First-principles data

Calculations on the reaction SiMe2(NMe2)2 → SiMe2(NMe2)* + NMe2* (SiMe2(NMe2)2 = bis(dimethylamino)dimethylsilane) on clean c-TaN(100), distorted (lateral cell area 1.54 nm², under 10 Pa of gas) with transition-state theory on rev-vdW-DF2//r²SCAN+rVV10 (remark: this method missed its lab check on sticking probabilities; a structure isn't fully relaxed; its electronic state is in doubt; the ideal slab's distortion is peculiar to this cell) yield an Arrhenius activation energy of the reaction from the adsorbed state at 250 °C of 0.07 eV, a log10 of the surface reaction rate constant relative to the adsorbed state, k in s⁻¹, T = 250 °C of 12.6, a log10(k_rev/s⁻¹) at 250 °C of 11.6 and a log₁₀ of the forward reaction rate per surface site (s⁻¹) at 250 °C, back reaction ignored of 4.3.